[a mean-field microkinetic model on rev-vdW-DF2 (worse than guessing on published processes)] thermal atomic layer deposition of ruthenium on Ru(0001) from (ethylbenzene)(1,3-cyclohexadiene)ruthenium and then NH3, doses: 10 Pa for 2 s then 100 Pa for 10 s, with 5 s purges, PhEt: ethylbenzene, chd: 1,3-cyclohexadiene (remark: this model missed its lab check; the model has no sink for the precursor's carbon, so any that stays limits growth; by-products leave only because the model's crowding weakens their binding; self-limited growth, with solid C favoured): net growth per cycle (GPC) of Ru at 400 °C = 0.25 atoms/nm²